Calculated properties

According to r2SCAN + Boltzmann transport with a constant mean free path, SrPdGa3 in Cmcm (relaxed using the r2SCAN functional, c the shortest axis and b the longest) (remark: this method missed its lab check) has a 1/(e·abs(mean RH)) at 295 K of 3.55 ×10²² cm⁻³ and a Hall mobility μH at 295 K per nanometer of mean free path of 0.825 cm2/V·s.
According to r2SCAN+rVV10, the reaction B2H6(g) → BH3* + BH3(g) (dissociative adsorption) at the two atoms of one dimer (bare Ge and bare Ge) on Ge(001)-(2×1) with all other surface sites capped by Cl (surface cell area 2.56 nm²) (remark: this method missed its lab check on barriers; the products lie above the transition state; the saddle covers only part of the step) has an activation barrier relative to the adsorbed state of 0.78 eV, an ETS relative to separated reactants of 0.23 eV and an overall reaction barrier, maximum energy rise from any state to a subsequent state, including product desorption of 1.21 eV.
At the HSE06 level, wurtzite-structure GaN with 37.5% of its cation sites occupied by Sc (cell and ions relaxed to zero stress, single Ga30Sc18N48 SQS cell) (remark: not checked against measurements) shows a static dielectric constant in the c-plane, strain-clamped of 10.38 and a clamped static relative permittivity along the c axis of 12.99.
At the ωB97M-V//ωB97X-D3(BJ) level, the gas-phase dissociation MoCp(OH)⁻ → MoCp + OH⁻ (remark: not checked against measurements) shows a dissociation energy at 0 K of 3.96 eV.